Formula & System & Theory & Electronic spin-state splitting E$_{quartet}$ − E$_{doublet}$ [eV] \\
\hline
gaseous Ni(OH)(dmamp)⁺ & doublet, cation of: (1-dimethylamino-2-methyl-2-propoxo)(hydroxo)nickel & PBE0-D3(BJ)//ωB97X-D3(BJ) & 0.52 \\